compound  system  method  remark  result
amorphous Si₃N₄ surface with 4.3 NH₂ nm⁻² and 4.3 NH nm⁻²  reaction Ru(dmbd)(CO)3 → RuC9H10O3(NH2)* (in which the surface's Si-N bond parts, with what it took from the surface in brackets; Ru(dmbd)(CO)3 = tricarbonyl(2,3-dimethylbutadiene)ruthenium) at a full inhibitor layer of acetic acid (bound by AcOH + NH2* → C2H3O2* + NH3; 4.3 per nm²), supercell area 1.16 nm², p_gas = 10 Pa  transition-state theory on ωB97M-V//r2SCAN+rVV10  not checked against measurements; its edge-sharing tetrahedra may be unusually reactive; one patch of a glass that a learned potential made; the slab has a lower form; with estimated vibrations  Arrhenius activation energy Ea with the adsorbed state as initial state, T = 250 °C 1.75 eV; log10(k/s⁻¹) from the adsorbed state at 250 °C -5.8; base-10 logarithm of the reverse rate coefficient in s⁻¹ at 250 °C -1.8; log10 of the fraction of impinging molecules that react at 250 °C -17.7
bare W(110)  reaction Mo(CO)6 → Mo(CO)6* (between the inhibitors) at a full inhibitor layer of ethanol (bound by EtOH → C2H5O* + ½ H2; 6.7 per nm²), 1.48 nm² cell, gas at 10 Pa  transition-state theory on r2SCAN+rVV10  not checked against measurements; from a constrained structure, not a true saddle; the inhibitors move aside, over an unknown barrier; the top may be a constrained point on the way into the layer; with estimated vibrations  Arrhenius activation energy Ea with the adsorbed state as initial state, T = 250 °C 2.46 eV; log10 of the forward prefactor in s⁻¹ at 250 °C, with the adsorbed state as the initial state 10.4; log10(k/s⁻¹) from the adsorbed state at 250 °C -13.3; base-10 logarithm of the reverse rate coefficient in s⁻¹ at 250 °C -25.4; log10 of the fraction of impinging molecules that react at 250 °C -26.7
a-HfO₂ slab with 6.7 surface OH per nm²  reaction [C6H13S]* + HfCl4 → Cl* + [C6H13S]HfCl3 at a full inhibitor layer of hexanethiol (bound by HexSH + OH* → C6H13S* + H2O; 4.2 per nm²), supercell area 1.19 nm², p_gas = 10 Pa  transition-state theory on rev-vdW-DF2//r2SCAN+rVV10  not checked against measurements; from a constrained structure, not a true saddle; one patch of a glass that a learned potential made; the top may be a constrained point on the way into the layer; with estimated vibrations  Arrhenius activation energy Ea with the adsorbed state as initial state, T = 250 °C 0.75 eV; log10(k/s⁻¹) from the adsorbed state at 250 °C 5.9; log10 of the fraction of impinging molecules that react at 250 °C -8.7
bare TiN(100)  reaction [C4H10N]* + Ru(tmm)(CO)3 → [C4H10N]Ru(tmm)(CO)2* + CO (Ru(tmm)(CO)3 = tricarbonyl(trimethylenemethane)ruthenium) at a full inhibitor layer of butylamine (bound by BuNH2 → C4H10N* + ½ H2; 5.6 per nm²), less one molecule per cell,, 1.78 nm² cell, gas at 10 Pa  transition-state theory on r2SCAN+rVV10  not checked against measurements; a higher saddle may lie on the way; a spectator ligand has slipped on or left its metal; an unconfirmed saddle; its electronic state is in doubt; with estimated vibrations  Arrhenius activation energy Ea with the adsorbed state as initial state, T = 250 °C 2.30 eV; log10 of the forward prefactor in s⁻¹ at 250 °C, with the adsorbed state as the initial state 11.0; log10(k/s⁻¹) from the adsorbed state at 250 °C -11.2
bare ruthenium(0001)  reaction Hf(OtBu)4 → C16H35HfO4* + H* (by C-H scission; Hf(OtBu)4 = tetrakis(tert-butoxo)hafnium), supercell area 1.57 nm², p_gas = 10 Pa  transition-state theory on optB88-vdW//r2SCAN+rVV10  r2SCAN+rVV10 missed its lab check on sticking probabilities; with estimated vibrations  Arrhenius activation energy Ea with the adsorbed state as initial state, T = 250 °C 0.54 eV; log10(k/s⁻¹) from the adsorbed state at 250 °C 8.0; base-10 logarithm of the reverse rate coefficient in s⁻¹ at 250 °C 6.2; log10 of the fraction of impinging molecules that react at 250 °C 0.0
a-TiO₂ slab with 4.1 surface OH per nm²  reaction O-[C3H9Si]* + MoCl5 → O-MoCl4* + [C3H9Si]Cl at a full inhibitor layer of (dimethylamino)trimethylsilane (bound by SiMe3(NMe2) + H* → SiC3H9* + C2H7N; 3.4 per nm²), less one molecule per cell,, supercell area 1.46 nm², p_gas = 10 Pa  transition-state theory on optB88-vdW//r2SCAN+rVV10  not checked against measurements; from a constrained structure, not a true saddle; one patch of a glass that a learned potential made; the true top may be higher; with estimated vibrations  Arrhenius activation energy Ea with the adsorbed state as initial state, T = 400 °C 0.22 eV; log10(k/s⁻¹) from the adsorbed state at 400 °C 11.5; base-10 logarithm of the reverse rate coefficient in s⁻¹ at 400 °C 9.9; log10 of the fraction of impinging molecules that react at 400 °C -0.3
H-terminated Si(100)-(2×1), one H per surface dimer atom  reaction BuSH → SBu* + H* (by S-H scission, opening one of the surface's Si-Si bonds; BuSH = butanethiol), supercell area 1.18 nm², p_gas = 10 Pa  transition-state theory on ωB97M-V//r2SCAN+rVV10  r2SCAN+rVV10 missed its lab check on sticking probabilities  Arrhenius activation energy Ea with the adsorbed state as initial state, T = 250 °C 1.51 eV; log10(k/s⁻¹) from the adsorbed state at 250 °C -2.3; base-10 logarithm of the reverse rate coefficient in s⁻¹ at 250 °C -6.2; log10 of the fraction of impinging molecules that react at 250 °C -15.4
a-SiO₂ slab with 4.1 surface OH per nm²  reaction O-H* + CoCp2 → O-Co(C5H5)* + CpH (CoCp2 = bis(cyclopentadienyl)cobalt) at a full inhibitor layer of bis(dimethylamino)dimethylsilane (bound by SiMe2(NMe2)2 + H* → SiC4H12N* + C2H7N; 2.1 per nm²), supercell area 1.45 nm², p_gas = 10 Pa  transition-state theory on r2SCAN+rVV10  not checked against measurements; one patch of a glass that a learned potential made; the slab has a lower form; with estimated vibrations  Arrhenius activation energy Ea with the adsorbed state as initial state, T = 250 °C 2.47 eV; log10 of the forward prefactor in s⁻¹ at 250 °C, with the adsorbed state as the initial state 11.2; log10(k/s⁻¹) from the adsorbed state at 250 °C -12.6; base-10 logarithm of the reverse rate coefficient in s⁻¹ at 250 °C 0.0; Ea,des of the gaseous product at 250 °C (Arrhenius) 0.62 eV; log10 of the frequency factor for desorption of the gaseous product in s⁻¹ at 250 °C 18.7
bare copper(111)  reaction [C2H3O2]* + Hf(MeCp)2Me(OMe) → Me* + [C2H3O2]Hf(MeCp)2(OMe)* (Hf(MeCp)2Me(OMe) = methoxo(methyl)bis(methylcyclopentadienyl)hafnium) at a full inhibitor layer of acetic acid (bound by AcOH → C2H3O2* + ½ H2; 6.7 per nm²), supercell area 1.48 nm², p_gas = 10 Pa  transition-state theory on r2SCAN+rVV10  not checked against measurements; a higher saddle may lie on the way; an unconfirmed saddle; with estimated vibrations  Arrhenius activation energy Ea with the adsorbed state as initial state, T = 250 °C 2.43 eV; log10 of the forward prefactor in s⁻¹ at 250 °C, with the adsorbed state as the initial state 11.6; log10(k/s⁻¹) from the adsorbed state at 250 °C -11.9; log10 of the fraction of impinging molecules that react at 250 °C -26.0
bare Mo(110)  reaction [C2H5O]* + Mo(CO)6 → [C2H5O]Mo(CO)5* + CO at a full inhibitor layer of ethanol (bound by EtOH → C2H5O* + ½ H2; 5.9 per nm²), less one molecule per cell,, 1.54 nm² cell, gas at 10 Pa  transition-state theory on r2SCAN+rVV10  not checked against measurements; a structure isn't fully relaxed; an upper limit; from a constrained structure, not a true saddle; other bonds change too; the reference layer relaxed to a lower form; the true top may be higher; with estimated vibrations  Arrhenius activation energy Ea with the adsorbed state as initial state, T = 250 °C 4.38 eV; log10 of the forward prefactor in s⁻¹ at 250 °C, with the adsorbed state as the initial state 13.1; log10(k/s⁻¹) from the adsorbed state at 250 °C -29.1; log10 of the fraction of impinging molecules that react at 250 °C -13.1
a-Ta₂O₅ slab with 4.7 surface OH per nm²  reaction O-H* + Ru(EtCp)2 → O-Ru(EtCp)* + EtCpH (Ru(EtCp)2 = bis(ethylcyclopentadienyl)ruthenium) at a full inhibitor layer of trimethoxy(propyl)silane (bound by Si(nPr)(OMe)3 + H* → SiC5H13O2* + CH4O; 1.6 per nm²), supercell area 1.27 nm², p_gas = 10 Pa  transition-state theory on r2SCAN+rVV10  not checked against measurements; an unconfirmed saddle; one patch of a glass that a learned potential made; the slab has a lower form; with estimated vibrations  Arrhenius activation energy Ea with the adsorbed state as initial state, T = 250 °C 1.71 eV; log10 of the forward prefactor in s⁻¹ at 250 °C, with the adsorbed state as the initial state 12.9; log10(k/s⁻¹) from the adsorbed state at 250 °C -3.6; log10 of the fraction of impinging molecules that react at 250 °C -15.2
hydroxylated m-ZrO₂(-111) slab carrying 4.5 bridging OH per nm²  reaction Ru(tmm)(CO)3 → Ru(tmm)(CO)2* + CO (Ru(tmm)(CO)3 = tricarbonyl(trimethylenemethane)ruthenium) at a full inhibitor layer of acetylacetone (enol) (bound by Hacac + OH* → C5H7O2* + H2O; 3.0 per nm²), less one molecule per cell,, supercell area 1.33 nm², p_gas = 10 Pa  transition-state theory on r2SCAN+rVV10  not checked against measurements; a spectator ligand has slipped on or left its metal; the reference layer relaxed to a lower form; with estimated vibrations  Arrhenius activation energy Ea with the adsorbed state as initial state, T = 250 °C 1.91 eV; log10 of the forward prefactor in s⁻¹ at 250 °C, with the adsorbed state as the initial state 12.9; log10(k/s⁻¹) from the adsorbed state at 250 °C -5.6; base-10 logarithm of the reverse rate coefficient in s⁻¹ at 250 °C 9.9; log10 of the fraction of impinging molecules that react at 250 °C -18.4
bare NiAl(110)  reaction [C6H6N]* + HfCl4 → Cl* + [C6H6N]HfCl3 at a full inhibitor layer of aniline (bound by aniline → C6H6N* + ½ H2; 4.3 per nm²), 0.92 nm² cell, gas at 10 Pa  transition-state theory on r2SCAN+rVV10  not checked against measurements; a lower path may exist; from a constrained structure, not a true saddle; with estimated vibrations  Arrhenius activation energy Ea with the adsorbed state as initial state, T = 250 °C 1.92 eV; log10 of the forward prefactor in s⁻¹ at 250 °C, with the adsorbed state as the initial state 12.5; log10(k/s⁻¹) from the adsorbed state at 250 °C -6.0; log10 of the fraction of impinging molecules that react at 250 °C -19.4
amorphous Al2O3 with 7.2 OH per nm²  reaction [CH3S]* + Mo(CO)6 → [CH3S]Mo(CO)5* + CO at a full inhibitor layer of methanethiol (bound by MeSH + OH* → CH3S* + H2O; 4.5 per nm²), less one molecule per cell,, 1.11 nm² cell, gas at 10 Pa  transition-state theory on r2SCAN+rVV10  not checked against measurements; an unconfirmed saddle; one patch of a glass that a learned potential made; the slab has a lower form; with estimated vibrations  Arrhenius activation energy Ea with the adsorbed state as initial state, T = 250 °C 1.04 eV; log10 of the forward prefactor in s⁻¹ at 250 °C, with the adsorbed state as the initial state 12.2; log10(k/s⁻¹) from the adsorbed state at 250 °C 2.1; base-10 logarithm of the reverse rate coefficient in s⁻¹ at 250 °C 6.7; log10 of the fraction of impinging molecules that react at 250 °C -8.5